DFT results

- trigonal Ni$_{5}$AgIn$_{9}$ [P31m, no. 157]: HSE06 density of states within about 0.4 eV of the Fermi level 0.234 states/eV per atom
- monoclinic PCl$_{5}$ [P2$_{1}$/c, no. 14]: LDA mean electron mass 1.27 m_e
- α-cristobalite GeO$_{2}$ [P4$_{1}$2$_{1}$2, no. 92], +3.6% shear strain between [100] and [001]: PBEsol mean electron mass 0.45 m_e
- triclinic C$_{4}$H$_{4}$Cl$_{2}$ [P$\bar{1}$, no. 2], at 6 GPa: vdW-DF-cx (remark: doubtful) hole mass (harmonic mean over directions) 1.815 m_e
- famatinite-type Cu$_{3}$AsSe$_{4}$, +1.5% biaxial strain in the (110) plane: r²SCAN volume 21.8 Å³/atom
- orthorhombic TiMoAuAl$_{5}$ [Pmm2, no. 25]: HSE06 energy of formation -0.39 eV/atom
- tetragonal Sc$_{4}$ZrHg [P4/mmm, no. 123]: PBEsol energy of formation -0.15 eV/atom
- CS2 [Pbcn]: rVV10 energy of formation 0.13 eV/atom
- monoclinic HfVSe$_{3}$Te [Pm, no. 6], spins ferromagnetic: rev-vdW-DF2 energy of formation -0.87 eV/atom
- tetragonal TiVAl [I4mm, no. 107]: PBEsol+SOC calculated band gap 0.00 eV
- Na3GaI4 [I4/mmm], -3% uniaxial strain along [110]: TASK calculated band gap 3.00 eV
- orthorhombic MnFeCo$_{2}$Ni$_{4}$ [Pmm2, no. 25], -1.5% biaxial strain in the (001) plane: MACE-MPA-0 (machine-learned potential) energy relative to the unstrained cell 4.231 meV/atom, mean in-plane stress, positive in tension -4.140 GPa
- rhombohedral Be$_{2}$Zn$_{3}$S$_{5}$ [R3m, no. 160], on the lattice of Be2Zn3Se5: MN12-SX calculated smallest direct gap 3.090 eV
- cubic CaCu [Pm$\bar{3}$m, no. 221], on the lattice of CaZn: HSE06 bulk modulus 25 GPa
- Zr2IrRu3 [R-3m], +1.5% biaxial strain in the (0001) plane: rMS-RPBEl (remark: doubtful: the average over energy may be far from the value at the Fermi level itself, and can even change the other way) density of states within about 0.2 eV of the Fermi level 1.167 states/eV per atom
- Y2CuAgSe4 [C2/m], C2/m order with 100% unlike pairs: PBEsol volume 23.6 Å³/atom